{"compound": "trigonal ordered Ta0.5Nb0.5O2", "space_group": "P-3m1", "method": "PBE+D3(BJ)", "crystallographic density Dx [g/cm³]": 7.444, "mean nearest-neighbour distance [angstrom]": 2.076, "unit cell dimension a [angstrom]": 3.039, "c [angstrom]": 18.84, "average O-site bond length (3 nearest neighbors) [angstrom]": 2.076}
{"compound": "orthorhombic CuNi", "space_group": "Pmmn", "method": "PBEsol", "crystallographic density Dx [g/cm³]": 9.382, "mean nearest-neighbour distance [angstrom]": 2.453}
{"compound": "orthorhombic PbGeH8", "space_group": "Amm2", "method": "rev-vdW-DF2", "crystallographic density Dx [g/cm³]": 4.583, "mean nearest-neighbour distance [angstrom]": 1.113, "unit cell dimension a [angstrom]": 4.516, "length of lattice vector b [angstrom]": 4.112, "c [angstrom]": 11.24, "mean first-shell distance at the Ge site [angstrom]": 2.454}
{"compound": "Bi2PbHfO6", "space_group": "Pmm2", "method": "PBEsol", "crystallographic density Dx [g/cm³]": 8.825, "mean nearest-neighbour distance [angstrom]": 2.126, "unit cell dimension a [angstrom]": 3.726, "length of lattice vector b [angstrom]": 7.777, "c [angstrom]": 5.842, "average Hf-site bond length (5 nearest neighbors) [angstrom]": 2.019}
{"compound": "D03-ordered AlFe3", "method": "PBE", "crystallographic density Dx [g/cm³]": 6.826, "mean nearest-neighbour distance [angstrom]": 2.486, "unit cell dimension a [angstrom]": 5.742, "average Fe-site bond length (8 nearest neighbors) [angstrom]": 2.486, "lab value": "density 6.72 g/cm³, a = 5.78 Å (DO3, given for 25-35 at.% Al)"}
{"compound": "tetragonal SiO2", "space_group": "I41/amd", "method": "PBE", "crystallographic density Dx [g/cm³]": 3.763, "mean nearest-neighbour distance [angstrom]": 1.773, "unit cell dimension a [angstrom]": 3.525, "c [angstrom]": 8.534, "average Si-site bond length (6 nearest neighbors) [angstrom]": 1.790, "lab value": "SiO2 (phase not stated): density 2.65 g/cm³ (crystalline)"}
{"compound": "rhombohedral NbWCSi", "space_group": "R3m", "method": "r2SCAN", "crystallographic density Dx [g/cm³]": 9.640, "mean nearest-neighbour distance [angstrom]": 2.270, "unit cell dimension a [angstrom]": 3.129, "c [angstrom]": 19.31, "average Nb-site bond length (3 nearest neighbors) [angstrom]": 2.179}
{"compound": "orthorhombic Al9MoTaTi", "space_group": "Fmm2", "method": "PBE", "crystallographic density Dx [g/cm³]": 5.032, "mean nearest-neighbour distance [angstrom]": 2.694, "unit cell dimension a [angstrom]": 5.418, "length of lattice vector b [angstrom]": 8.510, "c [angstrom]": 16.25, "average Mo-site bond length (12 nearest neighbors) [angstrom]": 2.810}